Calculated properties

rutile TiO2/SnO2 (100) superlattice, 1 and 1 cation planes in turn, stress-free, space group Cmm2, the ideal rutile cell's axes / DFT-LDA (remark: not checked against measurements; the cell is polar, so this may be a frozen ferroelectric's response; undoped rutile TiO2 comes out much too soft) / formal-charge ionic polarization: 9.2 μC/cm²
perovskite SrTiO3 with 3 Ba for Sr in 4 formula units, lowest arrangement found, (001) film at +3% biaxial strain, space group Pmm2, pseudocubic axes a ≤ b / GGA-PBEsol (remark: not checked against measurements; for one orientation of the dopants; the cell is polar, so this may be a frozen ferroelectric's response; omits the quantum motion that keeps real SrTiO3 non-polar; includes local shifts around the defects) / formal-charge ionic polarization: 32.7 μC/cm²
4-formula-unit SrTiO3 perovskite supercell with 1 Hf substituted for Ti, P4 phase, (001) film, biaxial strain of -3%, a ≤ b in pseudocubic notation / DFT-LDA (remark: not checked against measurements; for one orientation of the dopants; the cell is polar, so this may be a frozen ferroelectric's response; omits the quantum motion that keeps real SrTiO3 non-polar; includes local shifts around the defects) / formal-charge ionic polarization: 12.2 μC/cm²
(In + Sb)-doped rutile TiO2 (8-f.u. cell, Ti sites substituted with 1 In and 1 Sb), most stable ordering identified (Cm), optimized at zero stress, undistorted rutile axes labeled so that a ≤ b / DFT-LDA (remark: not checked against measurements; the cell is polar, so this may be a frozen ferroelectric's response; undoped rutile TiO2 comes out much too soft; includes local shifts around the defects) / formal-charge ionic polarization: 11.4 μC/cm²
rutile-structured TiO2 with P-for-Ti and N-for-O substitutions (1 and 1, respectively, per 8-f.u. supercell), space group P1, lowest-energy configuration sampled, fully relaxed at zero pressure, a ≤ b in the parent rutile frame / r2SCAN+rVV10 (remark: not checked against measurements; the cell is polar, so this may be a frozen ferroelectric's response; undoped rutile TiO2 comes out much too soft; includes local shifts around the defects) / formal-charge ionic polarization: 26.8 μC/cm²
perovskite modification of SrTiO3, (111)-oriented P1 film, misfit strain um = -1%, pseudocubic lattice vectors ordered a ≤ b ≤ c / GGA-PBEsol (remark: not checked against measurements; functionals disagree on whether it's polar; the soft mode is very sensitive to the pseudopotentials; the cell is polar, so this may be a frozen ferroelectric's response; its symmetry isn't settled; omits the quantum motion that keeps real SrTiO3 non-polar) / formal-charge ionic polarization: 6.3 μC/cm²
perovskite modification of BaTiO3, Amm2 phase, (001) film biaxially strained by +1%, pseudocubic setting with a ≤ b / r2SCAN+rVV10 (remark: not checked against measurements; the cell is polar, so this may be a frozen ferroelectric's response) / formal-charge ionic polarization: 24.8 μC/cm²
anatase TiO2 with 1 La for Ti and 1 V for Ti in 8 formula units, lowest arrangement found, stress-free, space group Cm, the ideal anatase cell's axes a ≤ b / DFT-LDA (remark: not checked against measurements; functionals give different space groups; the cell is polar, so this may be a frozen ferroelectric's response; includes local shifts around the defects) / formal-charge ionic polarization: 8.3 μC/cm²
TiO2 in its rutile form, (101) film clamped to the lattice of SnO2, space group Pc, the ideal rutile cell's axes / r2SCAN+rVV10 (remark: not checked against measurements; the cell is polar, so this may be a frozen ferroelectric's response; undoped rutile TiO2 comes out much too soft) / formal-charge ionic polarization: 32.6 μC/cm²
anatase TiO2 supercell of 16 formula units with 2 Ti replaced by La and 1 O vacancy, most stable configuration found, fully relaxed cell, P1 symmetry, ideal anatase axes with a ≤ b / r2SCAN+rVV10 (remark: not checked against measurements; the anatase cell is partly reconstructed; an anion lies between two sites, so this means little; functionals give different space groups; the cell is polar, so this may be a frozen ferroelectric's response; includes local shifts around the defects) / formal-charge ionic polarization: 16.1 μC/cm²
SrTiO3–SrHfO3 perovskite superlattice with (001) orientation, 1 and 1 cation planes in turn, stress-free, space group Pc, pseudocubic axes a ≤ b / r2SCAN+rVV10 (remark: not checked against measurements; the cell is polar, so this may be a frozen ferroelectric's response; its symmetry isn't settled; omits the quantum motion that keeps real SrTiO3 non-polar) / formal-charge ionic polarization: 12.3 μC/cm²
Ruddlesden-Popper Sr4Ti3O10, (001) film clamped to the lattice of SrRuO3, space group Cmc21, the ideal Ruddlesden-Popper cell's axes a ≤ b / GGA-PBEsol (remark: not checked against measurements; functionals disagree on whether it's polar; the cell is polar, so this may be a frozen ferroelectric's response; its symmetry isn't settled) / formal-charge ionic polarization: 2.0 μC/cm²
rutile-structured TiO2 with 1 barium substituted for titanium and 2 interstitially incorporated hydrogen per 16 formula units, space group P1, lowest-energy configuration sampled, fully relaxed at zero pressure, a ≤ b in the parent rutile frame / GGA-PBEsol (remark: not checked against measurements; the rutile cell is partly reconstructed; the rutile cell can't hold a distortion that may lower it; the cell is polar, so this may be a frozen ferroelectric's response; undoped rutile TiO2 comes out much too soft; includes local shifts around the defects) / formal-charge ionic polarization: 20.7 μC/cm²
rutile (TiO2)_8 cell with Be occupying 1 of the Ti sites and 1 of the interstitial sites, space group P1, lowest-energy configuration sampled, fully relaxed at zero pressure, a ≤ b in the parent rutile frame / DFT-LDA (remark: not checked against measurements; the rutile cell is partly reconstructed; the cell is polar, so this may be a frozen ferroelectric's response; undoped rutile TiO2 comes out much too soft; includes local shifts around the defects) / formal-charge ionic polarization: 33.4 μC/cm²
perovskite-type SrTiO3 co-doped on the O sublattice with 1 N and 1 F per 4 formula units, zero-stress geometry in P1, lowest-energy atomic arrangement found, axes chosen so that apc ≤ bpc ≤ cpc / GGA-PBEsol (remark: not checked against measurements; functionals give different space groups; the cell is polar, so this may be a frozen ferroelectric's response; omits the quantum motion that keeps real SrTiO3 non-polar; includes local shifts around the defects) / formal-charge ionic polarization: 9.3 μC/cm²
rutile TiO2 with 1 W for Ti and 2 N for O in 8 formula units, lowest arrangement found, stress-free, space group Cm, the ideal rutile cell's axes a ≤ b / r2SCAN+rVV10 (remark: not checked against measurements; the cell is polar, so this may be a frozen ferroelectric's response; undoped rutile TiO2 comes out much too soft; includes local shifts around the defects) / formal-charge ionic polarization: 19.3 μC/cm²